non-crystalline Si4O5N2, reaction Si-O + H2 → Si-H + H-O of one molecule with one Si-O bond, scission of a representative 1.65 Å bond, with 2 O and 2 N around the attacked silicon and 2 Si subtending 139° at the leaving oxygen by PBE0-D3(BJ) on r²SCAN+rVV10 geometries (remark: barely checked against measurements; a learned potential made the glass; probably about 0.2 eV too low, to judge by coupled cluster on molecules; the highest of 2 saddles) -> transition-state energy (relative to the free gas and the empty glass) 2.59 eV, activation barrier (from the molecule's lowest state beside the bond) 2.49 eV
a-SiOCN (11 at.% H, Si40O40N18C10H14 supercell), reaction Si-O + H2S → Si-SH + H-O of one molecule with one Si-O bond, minimum encountered when sampling such bonds by PBE0-D3(BJ) on r²SCAN+rVV10 geometries (remark: barely checked against measurements; the glass is a bond-switching model; probably about 0.2 eV too low, to judge by coupled cluster on molecules) -> transition-state energy (relative to the free gas and the empty glass) 0.90 eV
otherwise hydrogen-terminated diamond(111), reaction B(CH3)3(g) → B(CH3)2* + CH3* (dissociative adsorption) at two neighbouring top atoms (bare C and bare C), A = 0.88 nm² per surface cell by RPBE//r²SCAN+rVV10 (remark: r2SCAN+rVV10 missed its lab check on barriers; a spin crossing wasn't calculated; a structure isn't fully relaxed; its electronic state is in doubt) -> transition-state energy (relative to the separated reactants) 1.24 eV
hydrogenated amorphous silicon carbide (SiC:H) with 42% H (modelled as Si40C44H60), reaction Si-C + HBr → Si-Br + H-C of one molecule with one Si-C bond, at one 1.88 Å bond picked for a low transition state, with the attacked Si bonded to 3 C and 1 Si, and the leaving C to 2 H and 2 Si at angles of 111°, 111° and 112° to the bond by rev-vdW-DF2 on r²SCAN+rVV10 geometries (remark: barely checked against measurements; the glass is a bond-switching model; probably about 0.2 eV too low, to judge by coupled cluster on molecules) -> transition-state energy (relative to the free gas and the empty glass) 0.52 eV, activation barrier (from the molecule's lowest state beside the bond) 0.79 eV
hydroxylated monoclinic HfO2(-111), with 2.3 terminal OH and 2.3 bridging OH per nm², reaction Co(CO)3(NO) → Co(CO)2(NO)* + CO (neutral ligand's displacement), 1.31 nm² cell by rev-vdW-DF2//r²SCAN+rVV10 (remark: not checked against measurements; a higher saddle may lie on the way) -> transition-state energy (relative to the separated reactants) 0.44 eV, reverse barrier (from the adsorbed products) 0.17 eV
hydrogen-free silicon oxycarbide glass with 9 atomic percent carbon (simulated as Si42C10O64), reaction Si-O + H2S → Si-SH + H-O of one molecule with one Si-O bond, scission of a representative 1.66 Å bond, with 3 O and 1 C around the attacked silicon and 2 Si subtending 129° at the leaving oxygen by PBE0-D3(BJ) on r²SCAN+rVV10 geometries (remark: barely checked against measurements; the glass is a bond-switching model; probably about 0.2 eV too low, to judge by coupled cluster on molecules; a higher saddle may lie on the way) -> transition-state energy (relative to the free gas and the empty glass) 2.16 eV, activation barrier (from the molecule's lowest state beside the bond) 2.64 eV
amorphous SiOₓ with x = 1.5 (modelled as Si44O66), reaction Si-Si + HCl → Si-Cl + H-Si of one molecule with one Si-Si bond, at one 2.37 Å bond picked as typical, with the attacked Si bonded to 3 O and 1 Si, and the leaving Si to 2 O and 2 Si at angles of 99°, 109° and 117° to the bond by r²SCAN on r²SCAN+rVV10 geometries (remark: barely checked against measurements; the glass is a bond-switching model; other bonds change too; probably about 0.2 eV too low, to judge by coupled cluster on molecules) -> transition-state energy (relative to the free gas and the empty glass) 2.18 eV, activation barrier (from the molecule's lowest state beside the bond) 1.07 eV
non-crystalline Zn2SiO4, reaction Zn-O + H2 → Zn-H + H-O of one molecule with one Zn-O bond, minimum encountered when sampling such bonds by r²SCAN+rVV10 (remark: barely checked against measurements; a learned potential made the glass; probably about 0.2 eV too low, to judge by coupled cluster on molecules; the search is unsure in glasses with a metal; reducing the cations instead may be far more favourable; the attacked bond doesn't fully break; a higher saddle may lie on the way) -> transition-state energy (relative to the free gas and the empty glass) 0.00 eV